Simulation summary

A Ti interstitial defect (Ti_i) in Ta3N5 (tritantalum pentanitride) [Cmcm, #63] was studied in r2SCAN with HSE06 band edges (remark: a lower state may be missing; a charge may not be stable), where its zero-phonon line for hole capture in charge state +3 equals 1.51 eV, its relaxation energy for hole capture in charge state +3 equals 0.62 eV, its mean phonon energy ħω for hole capture at q = +3 equals 48 meV, its lower-bound estimate of the Huang–Rhys parameter S for hole trapping in charge state +3 equals 12.9, its classical barrier for nonradiative hole capture in charge state +3 equals 0.32 eV and its photoluminescence linewidth at 300 K for recombination of a valence-band hole with the defect in charge state +3 equals 0.48 eV.

Within r2SCAN+SOC, Sn3Zr5C [P63/mcm, #193] (cell and coordinates from the r²SCAN meta-GGA) is found to have a Fermi velocity averaged over the Fermi surface of 3.04 ×10⁵ m/s.